CH₃CH₂I* → CH₃CHI* + H* on ethylbenzene-precovered Ru(0001) (1.3 molecules/nm²) (1.59 nm² cell, PhEt: ethylbenzene) was studied in harmonic transition-state theory on optB88-vdW//rev-vdW-DF2 (remark: the same calculation in rev-vdW-DF2 missed its lab check on clean surfaces' barriers; further bonds break past the saddle), where its log10(k_1/s⁻¹), forward step, T = 200 °C equals -0.2, its log10(k_1/s⁻¹), forward step, T = 300 °C equals 2.1 and its log10(k_1/s⁻¹), forward step, T = 400 °C equals 3.7.

Within harmonic transition-state theory on RPBE//rev-vdW-DF2, the dissociation of adsorbed CHCNH into adsorbed CCNH and H on Pt(111) is found to have a log10(k_1/s⁻¹), forward step, T = 200 °C of 4.7, a log10(k_1/s⁻¹), forward step, T = 300 °C of 6.2, a log10(k_1/s⁻¹), forward step, T = 400 °C of 7.3 and a base-10 logarithm of the per-site reverse rate constant in s⁻¹ at 300 °C and unit coverages of 6.4.

The Au_Si–Ga_Si complex in Si-I (charge +1, spin 1/2, about Cs symmetry, nucleus: Si with 4 Si at 2.35 to 2.36 Å, 3.75 Å from the atom with the most spin, mean of 2 alike) was studied in DFT-HSE06 (remark: the isotropic part lacks core polarization), where its Fermi-contact hyperfine coupling a for silicon-29 equals -14.3 MHz and its ²⁹Si anisotropic HFCC A_aniso (A∥ = A_iso + 2A_aniso) equals -4.50 MHz.

Within DFT-HSE06, the C_N–V_Al complex in wurtzite AlN [#186] (net spin 0 μB at charge -2 and 1 μB at charge -3, in a metastable form at charge -2) (remark: the pair isn't bound at some charges) is found to have an ε(2−/3−) − E_v of 3.10 eV and an E_c − ε(2−/3−) of 2.50 eV.

breaking of the Sn-O bond of Sn(OH)₃-OSi(OH)₃ by water in aqueous solution (a model cluster for tin silicate) (3 further explicit waters, in pure water, hydrolysis) was studied in PBE0-D3(BJ)/SMD//B3LYP-D4 (remark: this method missed its lab check; includes the metal's uptake of water; the metal may hold too few waters; forms with a further bridge, which can be much lower, were left out), where its relative Gibbs energy of the post-reaction complex (25 °C, separated reactants as zero) equals -22.3 kJ/mol.

Si diffusion along the Σ19 (331)[1-10] symmetric tilt grain boundary in fcc Al was studied in DFT-PBEsol (remark: the same calculation in r2SCAN missed its lab check), where its relative energy of substitutional Si, referenced to the most stable Si state there equals 0.00 eV, its ΔE(Si_Al–V_Al) vs. the lowest-energy Si configuration there equals 0.42 eV and its interstitial or interstitialcy Si defect energy, with the most stable Si state there as zero equals 0.10 eV.

Within r2SCAN+rVV10 on rescaled r2SCAN geometries, a Fᵢ center in hexagonal MoC [#187] (most stable site, F taken from F2 gas) (remark: not checked against measurements) is found to have a solution energy without ZPE correction of 1.92 eV and an impurity solution energy after r2SCAN zero-point correction of 2.00 eV.

An Alᵢ center in zinc-blende BP (charge +2, 1 unpaired electron, no free-carrier scattering, 1e20 defects/cm³) was studied in HSE06 (partly with r2SCAN force constants) + T-matrix and Boltzmann transport (remark: the same calculation in r2SCAN missed its lab check on dopants that give free carriers; leaves out scattering by the defect's spin or reorientation; from a small supercell, whose images affect the defect strongly; the force constants are rough), where its mean phonon-defect scattering rate at 1.5 THz (force-constant perturbation only) equals 0.026 ns⁻¹, its mean phonon-defect scattering rate at 2 THz (force-constant perturbation only) equals 0.087 ns⁻¹, its mean phonon-defect scattering rate at 3 THz (force-constant perturbation only) equals 0.51 ns⁻¹, its mean phonon-defect scattering rate at 4 THz (force-constant perturbation only) equals 2.0 ns⁻¹, its mean phonon-defect scattering rate at 6 THz (force-constant perturbation only) equals 18 ns⁻¹ and its mean phonon-defect scattering rate at 8 THz (force-constant perturbation only) equals 76 ns⁻¹.